{"formula": "monoclinic U2ClF6", "sg": "C2/m, no. 12", "xc": "r²SCAN+U", "ΔH_f [eV per atom]": -3.7}